Crystal	Symmetry	Case	Method	Remark	Result
the reaction Ti(CH3CH(CH3)O)3(NH2)* → Ti(CH3CH(CH3)OH)(CH3CH(CH3)O)2(NH)* on N/Ti-terminated TiN(100)	-	-	harmonic transition-state theory on rev-vdW-DF2	this method missed its lab check on barriers; no saddle, and the path may rise further	log10 of the forward rate constant in s⁻¹ (200 °C) -3.4; log10 of the forward rate constant in s⁻¹ (300 °C) -0.4; log10 of the forward rate constant in s⁻¹ (400 °C) 1.7; log10 of the backward rate constant in s⁻¹ (300 °C) 13.0
cleavage of the Si–N bond by aqueous OH⁻ in the Si(CH3)3-NHSiH3 cluster model of SiCN	-	associative attack at 1 molar etchant, with 3 more water molecules included explicitly	ωB97M-V/SMD//B3LYP-D4	this method missed its lab check; ωB97M-V's Si-N barriers are far below those from measured etch rates	gas-phase electronic part of the Gibbs energy barrier at 25 °C -23.1 kJ/mol; continuum solvation part of the Gibbs energy barrier at 25 °C 47.6 kJ/mol; zero-point part of the Gibbs energy barrier at 25 °C 8.0 kJ/mol; thermal enthalpy part of the Gibbs energy barrier at 25 °C -4.4 kJ/mol; entropic (-TΔS) part of the Gibbs energy barrier at 25 °C 64.5 kJ/mol
wurtzite AlN doped with 8.33% Lu on the cation sites	-	(0001) film, biaxial strain ε = -1%, one Al44Lu4N48 quasirandom cell, lowest-lying unconstrained +P to −P path found, 48 f.u.	r²SCAN+rVV10	not checked against measurements	switching barrier 80.8 meV per formula unit
an O dangling bond (backed by three Hf) with added H near the interface of amorphous HfO2 on monolayer MoS2	-	2.0 Å into the amorphous HfO2 from interface 1	HSE06+D3(BJ)	one site in one model; a lower structure may be missing; not checked against measurements	passivation reaction energy (negative if exothermic) exchanging atoms with H2 molecules (Fermi level at mid-gap of monolayer MoS2) -1.73 eV
B-Nb2O5	C2/c	Si on Nb's site	r²SCAN with HSE06 band edges	the host's gap is unsure; the carriers probably lie mostly on the host's atoms; this method missed its lab check	transition level above valence band (+3/-1) 1.53 eV; transition level below conduction band (+3/-1) 2.53 eV
AbBcA BaCcB-stacked α-In2Se3 bilayer with the fourfold-coordinated sides facing outward	-	biaxial strain ε = -2%, site order: bottom to top, uppercase = anion	rev-vdW-DF2	not checked against measurements; a layer's own planes slip at some shifts, so it may keep its form only by symmetry	valence band maximum relative to the vacuum above -5.098 eV; conduction band minimum relative to the vacuum above -4.577 eV
P63mc phase of GaN incorporating 2.7×10²¹ Te atoms per cm³ in place of 6.25% of its N atoms	-	neutral dopants in a periodic supercell, undoped r2SCAN lattice parameters, without SOC	LAK on r²SCAN geometries	not checked against measurements; its carriers are neither clearly free nor bound; the valence band edge is ill-defined	mean energy of the Te p level in the valence band (above the valence band edge) -0.15 eV; bottom of the Te p level in the valence band (above the valence band edge) -0.34 eV; top of the Te p level in the valence band (above the valence band edge) 0.03 eV; filling of the Te p level in the valence band 100 %; share on Te of the Te p level in the valence band 31 %
gas-phase ligand exchange Ru(C2H5)Cp(CO)2 + AlH3 → RuH(C2H5)(CO)2 + AlH2Cp	-	-	ωB97X-V	-	Ru-H distance (new bond in the first product) 1.54 Å; Ru-H Mayer bond order (new bond in the first product) 0.92; Hirshfeld charge on the Ru in the first product 0.28 e
a-SiO2 (4.1 OH/nm²)	-	HfCl4 adsorbed on a full inhibitor layer of trimethoxy(propyl)silane (bound by Si(nPr)(OMe)3 + H* → SiC5H13O2* + CH4O; 2.8 per nm²), less one molecule per cell,, 1.45 nm² slab cell, gas phase at 10 Pa	transition-state theory on r²SCAN+rVV10	not checked against measurements; one patch of a glass that a learned potential made; the slab has a lower form; with estimated vibrations	log10 of the equilibrium fractional coverage by the intact molecule, ignoring reactions (250 °C) -1.2
gas-phase reaction Os(OH)3⁻ → Os(OH)2 + OH⁻	-	-	ωB97M-V//ωB97X-D3(BJ)	not checked against measurements; includes a large, rough spin-orbit shift; a ground state's spin is unsure	dissociation energy at 0 K 2.82 eV
H-covered Si(001)-2×1, strained by −3.0% in its plane	-	reaction H* + H* → H2(g) (recombinative desorption; both atoms leave one Si atom) with both atoms from the first of two neighbouring top atoms that aren't dimerised (SiH-H and SiH-H), surface cell area 2.22 nm²	transition-state theory on rev-vdW-DF2//r²SCAN+rVV10	r2SCAN+rVV10 missed its lab check on barriers	log10 of the rate constant of crossing the barrier in s⁻¹ (400 °C) 1.5; log10 of the rate constant of crossing the barrier in s⁻¹ (600 °C) 4.6; log10 of the rate constant of crossing the barrier in s⁻¹ (800 °C) 6.5; log10 of the rate constant of crossing the barrier in s⁻¹ (1000 °C) 7.9
AlH2(a) → AlH(a) + H(a) on the Al-terminated (001) face of θ-CuAl2	-	-	harmonic transition-state theory on RPBE//rev-vdW-DF2	the saddle is mainly another motion than the bond's breaking	log10 of the forward rate constant in s⁻¹ (200 °C) 8.8; log10 of the forward rate constant in s⁻¹ (300 °C) 9.6; log10 of the forward rate constant in s⁻¹ (400 °C) 10.2; log10 of the backward rate constant in s⁻¹ (300 °C, per site at unit coverages) 10.2
a-InGaZnO4 (6.9 OH/nm²)	-	surface Ga atom (bonded to 4 O, and to F of the adsorbate; 1.8 Å below the adsorbate-free surface's top heavy atom) beside reacted NF3 (split into FNO (with O from the slab, with no bond to the surface), F (on Ga and Zn) and F (on Ga)), surface coverage 0.86 nm⁻²	HSE06 ΔSCF on r²SCAN+rVV10 geometries	its lab check passed, but had no case like this; one small patch, and a learned potential made the glass; the surface is metastable, as it has a lower form; its calibration, in a metal, may not carry over; other products may be lower	core-level Ga 2p3/2 binding energy (from the vacuum level of the adsorbate-free surface, calibrated to one measured line) 1122.83 eV
substitutional F atom in the top layer of W(110)	-	structural relaxation displaces fluorine from the site	BEEF-vdW on rescaled rev-vdW-DF2 geometries	the same calculation in rev-vdW-DF2 missed its lab check on pure metals; metastable, as the impurity lies lower away from the site	substitution energy (F taken from gaseous HF minus ½ H2, W returned to solid W) 0.16 eV; segregation energy (from the like site 4.4 Å deep, negative if this site is favored) -4.74 eV
gas-phase EI fragmentation pathway NbOCl3 + e⁻ → NbCl3 + O⁺ + 2e⁻	-	-	PBE0-D3(BJ)//ωB97X-D3(BJ)	not checked against measurements	thermochemical threshold energy at 0 K 21.12 eV
molybdenum	#229	free-standing (110) nanofilm (thickness 1.78 nm), thickness: 8 atomic layers, top-side adsorbate: ordered F at 7.1 atoms/nm², temperature: 300 K, transport direction: [001]	r2SCAN	not checked against measurements	ballistic conductance per width 24.1 G₀/nm; ballistic conductance per cross-sectional area 1.05 ×10¹⁵ S/m²; ratio to the bulk's ballistic conductance per area 0.850; ratio to the bulk's conductivity (at the same constant relaxation time) 0.669; ratio to the clean film's ballistic conductance (along the same crystal direction) 0.780